crystal; space group; case; theory; remark; result
Nb2RuPt; P4/mmm; -; DFT-PBEsol; doubtful; DOS near EF (about ±0.2 eV) 0.768 states/eV per atom
SnGe5Si2; P3m1; ε_[0001] = -1.5%, uniaxial; r2SCAN+D3(BJ); -; "DOS near EF (about ±0.2 eV) 0.054 states/eV per atom; E(ε) − E(0) 2.726 meV atom⁻¹; σ (uniaxial, tension positive) -2.519 GPa"
Mo3MnN4; P2/m; -; LAK; doubtful; "DOS near EF (about ±0.2 eV) 0.454 states/eV per atom; spin polarisation in the vicinity of the Fermi level 15.40 %; max. atomic spin moment ms 3.539 Bohr magnetons"
TaGe2Sb; R3m; -; DFT-PBE; -; "DOS near EF (about ±0.2 eV) 0.575 states/eV per atom; ⟨vF⟩ 3.601 10⁵ m/s"
rutile iridium(IV) oxide; -; -4.5% strain along the [001] axis, no transverse cell relaxation; DFT-PBE; -; DOS near EF (about ±0.2 eV) 0.446 states/eV per atom
rock-salt indium monophosphide; Fm-3m; fixed InAs cell; DFT-PBEsol; -; "DOS near EF (about ±0.2 eV) 0.609 states/eV per atom; ⟨vF⟩ 6.956 10⁵ m/s"
CrNbN2; P4/mmm; +1.6% strain along the [001] axis, no transverse cell relaxation; DFT-PBEsol; -; "DOS near EF (about ±0.2 eV) 0.465 states/eV per atom; ⟨vF⟩ 5.858 10⁵ m/s; spin polarisation in the vicinity of the Fermi level 6.83 %; max. atomic spin moment ms 2.180 Bohr magnetons; E(ε) − E(0) 5.082 meV atom⁻¹; σ (uniaxial, tension positive) 9.966 GPa"
SnSi2; Fm-3m; -; PBEsol+SOC; -; "DOS near EF (about ±0.2 eV) 0.593 states/eV per atom; ⟨vF⟩ 10.95 10⁵ m/s"
ThNi2P2; P4/nmm; +2.25% biaxial strain in the (100) plane, other dimensions held; DFT (LDA); -; DOS near EF (about ±0.2 eV) 0.473 states/eV per atom
MgMnAs2; R3m; fixed MgIrAs2 cell; DFT (LDA); -; "DOS near EF (about ±0.2 eV) 0.562 states/eV per atom; ⟨vF⟩ 3.582 10⁵ m/s; spin polarisation in the vicinity of the Fermi level 6.83 %; max. atomic spin moment ms 2.535 Bohr magnetons"
Zr2VN3; P-6m2; fixed Nb2VN3 cell; DFT-PBE; -; DOS near EF (about ±0.2 eV) 0.547 states/eV per atom
In3AlP4; Pmmm; -; RPBE; -; DOS near EF (about ±0.2 eV) 0.334 states/eV per atom